Calculated properties

| Crystal | Space group | System | Functional | Remark | Result |
|---|---|---|---|---|---|
| gas-phase oxidative addition of Si₂H₆ to Rh(CH₂CHCH₂)(CO) to form Rh(CH₂CHCH₂)(SiH₃)₂(CO) | - | - | r2SCAN-D4//ωB97X-D3(BJ) | the same calculation in ωB97M-V missed its lab check on activation energies | activation enthalpy at 298 K (from separated reactants, singlet path) -141.8 kJ/mol |
| native oxide of Co metal (wurtzite CoO(0001) model, 5.7 bridging OH groups per nm²) | - | reaction Ru(tmm)(CO)3 → Ru(tmm)(CO)2* + CO (Ru(tmm)(CO)3 = tricarbonyl(trimethylenemethane)ruthenium) at a full inhibitor layer of acetic acid (bound by AcOH + OH* → C2H3O2* + H2O; 5.7 per nm²), less one molecule per cell,, 1.40 nm² periodic slab model | optB88-vdW//r2SCAN+rVV10 | not checked against measurements; this method nearly closes the oxide's gap | transition-state energy (relative to the separated reactants) 1.25 eV; activation barrier (from the adsorbed state) 2.12 eV; shift of the transition-state energy by the inhibitor (inhibited less uninhibited surface, each at its best site) 0.62 eV; reaction energy (from the separated reactants to the adsorbed products) 1.06 eV; reaction energy (from the separated reactants to the separated products) 1.09 eV |
| one Mg atom in W(100) (substitutional site, top surface layer) | - | - | rev-vdW-DF2 | this method missed its lab check on pure metals | substitution energy (Mg taken from solid Mg, W returned to solid W) -1.55 eV; segregation energy (from the like site 4.6 Å deep, negative if this site is favored) -3.20 eV |
| pair of neutral Cu and Sn atoms in vacuum | - | lowest state identified, spin-unrestricted SCF | scalar-relativistic r2SCAN | - | expectation value of S² (0.7 Å apart) 0.76; expectation value of S² (0.8 Å apart) 0.76; expectation value of S² (0.9 Å apart) 0.76; expectation value of S² (1 Å apart) 0.76; expectation value of S² (1.1 Å apart) 3.76; expectation value of S² (1.2 Å apart) 3.76 |
| 4H-silicon carbide | P6₃mc | B_Si center, 4H polytype, charge -1, C3v symmetry, local vibrational mode: the 2nd highest of 3, 2-fold degenerate, in a phonon gap | r2SCAN | - | share of the mode's kinetic energy (on a C 1.77 Å from the defect's B, the highest in share of 3 such) 0.24; share of the mode's kinetic energy (on a C 1.77 Å from the defect's B, the 2nd highest in share of 3 such) 0.20; share of the mode's kinetic energy (on a C 1.77 Å from the defect's B, the 3rd highest in share of 3 such) 0.18; share of the mode's kinetic energy (on the defect's B) 0.14 |
| water attack on GeH₂(SiH₃)–H (molecular model of SiGe) with Ge–H bond scission in the aqueous phase | - | 3 additional explicit water molecules, pure water, direct pathway without an adduct | ωB97M-V/C-PCM//B3LYP-D4 | this method missed its lab check | Gibbs energy of the reactant complex relative to the separated reactants (25 °C) 31.9 kJ/mol; Gibbs energy of the transition state relative to the separated reactants (Ge-O forms, Ge-H breaks and 4 H transfers, 25 °C) 200.5 kJ/mol; Gibbs energy of the product complex relative to the separated reactants (25 °C) 28.3 kJ/mol |
| a single Mo adatom on Mo(110) with Ti in a quarter of its top layer | - | - | PBEsol | not checked against measurements; the added element's arrangement is assumed | hopping diffusion barrier in the easiest direction 1.136 eV |
| beta-Si3N4 | P63/m | C on N's site, on the N site with 3 Si neighbours at a mean 1.73 Å, net spin 1 μB at charge 0 and 0 μB at charge -1, in a metastable form at charge -1 | DD-r2SCAN + one-dimensional multiphonon theory with HSE06 coupling | other routes probably dominate; such values missed their lab check badly, and real capture can be far faster | direct multiphonon capture cross-section at 300 K (hole capture at charge -1) 1.3e-21 cm² |
| the reaction Ru(PF3)3* → Ru(PF3)2* + PF3* on Ru/Si-terminated CsCl-type RuSi(110) | - | - | r2SCAN+rVV10//rev-vdW-DF2 | this method puts whole depositions too far uphill | reaction energy (each species adsorbed separately) 0.14 eV |
| MoO₂(NH)* → MoO(NH)* + O* on the Mo/N-terminated β-Mo₂N(001) surface | - | - | RPBE//rev-vdW-DF2 | this method puts whole depositions too far uphill | reaction energy (each species adsorbed separately) 0.31 eV |
| gas-phase dissociation HfF(NMe2)2 → Hf(NMe2)2 + F | - | - | PBE0-D3(BJ)//ωB97X-D3(BJ) | not checked against measurements | bond dissociation energy at 0 K 6.74 eV |
| Y_i in a-SiN:H ([H] = 20 at.%) | - | cell average, taking the minimum-energy configuration from each cell | DD-PBE0 on r2SCAN geometries | not checked against measurements; the glass is a bond-switching model; the guest binds to a flaw of the glass in some cells | transition level above valence band (+1/0) 4.59 eV |
| H atom loss from gaseous AlH₂ to form AlH | - | - | ωB97M-V//ωB97X-D3(BJ) | not checked against measurements | bond dissociation energy at 0 K 1.92 eV |
| Si(001)-2x1:H containing one Ge atom in the subsurface position right below the reaction site | - | reaction Si2H6(g) + H* → SiH3* + SiH4(g) (exchange with a surface group; the molecule's Si atom gives one of its own H atoms to the leaving group, and takes the surface's) at a surface Si atom, 2.36 nm² simulation cell | rev-vdW-DF2//r2SCAN+rVV10 | not checked against measurements | adsorption energy before reaction (negative if bound) -0.35 eV; reaction energy (from the separated reactants to the separated products) -0.32 eV; reaction energy (from the separated reactants to the adsorbed products, before desorption) -0.46 eV; desorption energy of the gaseous product 0.13 eV |
| decomposition of chemisorbed or physisorbed SiClF₂ to surface-bound SiF₂ and Cl on Ni/Si-terminated NiSi(111) | - | - | harmonic transition-state theory on optB88-vdW//rev-vdW-DF2 | the same calculation in rev-vdW-DF2 missed its lab check on barriers | log10 of the forward rate constant in s⁻¹ (200 °C) 9.5; log10 of the forward rate constant in s⁻¹ (300 °C) 10.1; log10 of the forward rate constant in s⁻¹ (400 °C) 10.5; log10 of the backward rate constant in s⁻¹ (300 °C, per site at unit coverages) 6.4 |
| the reaction SiH3Cl* → SiH2Cl* + H* on Si-terminated tetragonal MoSi2(112) | - | - | harmonic transition-state theory on rev-vdW-DF2 | this method missed its lab check on barriers | log10 of the forward rate constant in s⁻¹ (200 °C) 8.6; log10 of the forward rate constant in s⁻¹ (300 °C) 9.0; log10 of the forward rate constant in s⁻¹ (400 °C) 9.4; log10 of the backward rate constant in s⁻¹ (300 °C, per site at unit coverages) 0.4; log10 of the reaction probability per collision from the gas (300 °C) -3.2 |
| single I-for-Rh substitution 4.3 Å under the mixed Al–Rh termination of RhAl(110) | - | - | rev-vdW-DF2 | - | height of I above the clean surface's top atoms -4.02 Å; displacement of I from the lattice site 0.31 Å; distance from I to the nearest Al 2.75 Å; distance from I to the nearest Rh 2.77 Å; Bader charge of I -0.72 e; largest displacement of a host atom 0.41 Å |
| reaction Mo(N(CH3)2)2* → Mo(N(CH3)2)* + N(CH3)2* on Si-terminated Mo3Si(110) | - | - | harmonic transition-state theory on r2SCAN+rVV10//rev-vdW-DF2 | the same calculation in rev-vdW-DF2 missed its lab check on barriers | log10 of the forward rate constant in s⁻¹ (200 °C) 6.5; log10 of the forward rate constant in s⁻¹ (300 °C) 7.9; log10 of the forward rate constant in s⁻¹ (400 °C) 8.9; log10 of the backward rate constant in s⁻¹ (300 °C, per site at unit coverages) 11.2 |
| heavily doped InGaZnO₄ (R3m) in which 1.4×10²¹ zirconium atoms per cm³ replace 11.1% of the zinc atoms | - | crystal with separate Ga and Zn layers, neutral dopants in a periodic supercell, undoped r2SCAN lattice parameters, without SOC | HSE06 on r2SCAN geometries | not checked against measurements | shift on doping of the lowest level into which the valence band edge splits -0.634 eV; spectral weight of the lowest level into which the valence band edge splits 8 %; shift on doping of the second-lowest level into which the valence band edge splits -0.193 eV; spectral weight of the second-lowest level into which the valence band edge splits 56 % |
| borophosphosilicate glass with three B and two P to 14 Si (modelled as Si28B6P4O75) | - | reaction P-O + HF → P-F + H-O of one molecule with one P-O bond, mean over 3 typical bonds | r2SCAN on r2SCAN+rVV10 geometries | barely checked against measurements; the glass is a bond-switching model; probably about 0.2 eV too low, to judge by coupled cluster on molecules; the H passes by way of another atom; at some sites a higher saddle may lie on the way | transition-state energy (relative to the free gas and the empty glass) 0.99 eV; activation barrier (from the molecule's lowest state beside the bond) 1.45 eV |
| tetragonal (P42/nmc) Hf0.5Zr0.5O2 with Sc on 6.25% of the cation sites and compensating vacancies on 1.56% of the O sites | - | clamped to the polar phase's (111) plane at +2% biaxial strain, in its own lowest orientation, one quasi-random Hf15Zr15Sc2O63 cell | r2SCAN+rVV10 | the tetragonal cell is distorted, and is tetragonal only on average | mean Bader charge of Sc 2.12 e; mean Bader charge of Hf 2.73 e; mean Bader charge of Zr 2.69 e; mean Bader charge of O -1.36 e |
| low-k OSG hydrolysis in water with NH₃ assisting (cluster Si(OH)₃-CH₃, Si-C bond broken) | - | extra explicit waters: 3, etchant: 1 M, mechanism: associative | r2SCAN-D4/SMD//B3LYP-D4 | this method missed its lab check | Gibbs energy barrier at 25 °C (largest rise from the reactants or any minimum reached first) 152.6 kJ/mol; log10 of the Eyring rate per bond in s⁻¹ (25 °C, 1 mol/L of etchant) -13.9 |
| pristine Rh(111) | - | surface Rh atom (bonded to H and 9 Rh, and to Si of the adsorbate; 0.1 Å above the adsorbate-free surface's top heavy atom; one of 3 alike) beside reacted SiH3Cl (split into ClSi (on Rh) and 3 × H (on Rh)), adsorbate coverage of 1.01 per nm² | r2SCAN ΔSCF on r2SCAN+rVV10 geometries | its lab check passed, but had no case like this; other products may be lower | core-level Rh 3d5/2 binding energy (from the Fermi level, calibrated to one measured line) 307.06 eV; core-level Rh 3d5/2 binding-energy shift (relative to the substrate's own line) -0.16 eV; initial-state part of the Rh 3d5/2 shift (relative to the substrate's own line) -0.43 eV; final-state (screening) part of the Rh 3d5/2 shift (relative to the substrate's own line) 0.27 eV |
| B2 PdBe | Pm-3m | DFT-r2SCAN optimised crystal structure | PBEsol + Boltzmann transport with a constant relaxation time | the same calculation in r2SCAN missed its lab check on Hall coefficients for a constant mean free path; the lattice has imaginary phonons at 295 K in one or more functionals; the mean Hall coefficient's sign depends on the scattering that is assumed | ordinary weak-field Hall coefficient at 295 K (negative if electron-like) 0.626 ×10⁻¹⁰ m³/C |